First-principles data

Task: estimate the MACE-MPA-0 (machine-learned potential) result for L21 YAu₂In (remark: without LO-TO splitting).
Answer: maximum zone-center phonon frequency (no LO-TO splitting) 129 cm^-1

Task: estimate the DFT-PBEsol result for Sn₂SeTe in R-3m, no. 166.
Answer: mean atomic volume 28.4 Å³ per atom

Task: estimate the optB86b-vdW result for Ta₃Nb₂VN₆ in P3, no. 143 ((0001) plane strained biaxially by +1.2%).
Answer: density of states within about 0.4 eV of the Fermi energy 0.158 states/eV per atom

Q: What does DFT-PBE give for GePb₂ in P-3m1, no. 164?
A: The mean atomic volume is 36.8 Å³ per atom.

Task: estimate the PBE+D3(BJ) result for NbSSe in R3m, no. 160 ((0001) plane strained biaxially by +1.6%).
Answer: mean atomic volume 20.2 Å³ per atom

Q: What does PET-OMAD-S (machine-learned potential) give for ZrNb₇N₈ in Pmmm, no. 47?
A: The VRH shear modulus G is 152.1 GPa and the polycrystalline Young's modulus (Hill) is 392.7 GPa.

Task: estimate the MACE-MPA-0 (machine-learned potential) result for Co₃Pd in C2/m, no. 12 ((001) plane strained biaxially by +0.75%).
Answer: mean atomic volume 12.3 Å³ per atom

Q: What does DFT-PBEsol give for Hg2SSe in P-4m2 (-0.5% biaxial strain in the (001) plane) (remark: doubtful: it includes the strain energy of another functional's geometry)?
A: The energy relative to the unstrained structure is -1.429 meV/atom.

Task: estimate the PBE0+D3(BJ) result for magnesium dihydride in Imma, no. 74 (initial structure: Imma).
Answer: theoretical Eg^dir 4.782 eV

Task: estimate the rigid-ion Morse (force field) result for zinc metasilicate in R32, no. 155 ((0001) plane strained biaxially by -1%).
Answer: energy relative to the unstrained structure 2.765 meV/atom and average in-plane stress (tensile positive) -5.037 GPa

Task: estimate the DFT-PBEsol result for ZnPbAl in P4mm, no. 99.
Answer: enthalpy of formation 0.23 eV per atom

Task: estimate the PET-OMat-S (machine-learned potential) result for Al₂AsSb in R3m, no. 160 (at p = 2 GPa).
Answer: K0 65 GPa

Task: estimate the GFN1-xTB (tight binding) result for SnSi7C8 in R3m.
Answer: hole conductivity effective mass (directional harmonic mean) 1.232 mₑ

Q: What does r2SCAN+D3(BJ)-ATM give for LaVSe₄ in P2/m, no. 10?
A: The total magnetic moment per atom is 0.31 Bohr magnetons per atom.

Task: estimate the MACE-MPA-0+D3(BJ) (machine-learned potential) result for Li₄ClI₃ in P3m1, no. 156.
Answer: lowest optical phonon frequency at Γ (imaginary shown as negative) 22.03 cm^-1

Task: estimate the DFT (r2SCAN) result for InGaO₃ in C2/m, no. 12 (at p = 8 GPa).
Answer: theoretical Eg^dir 2.393 eV
In experiments on InGaO3 (β-Ga2O3 type, C2/m) at ambient pressure, the band gap is 3.3 eV (approximate).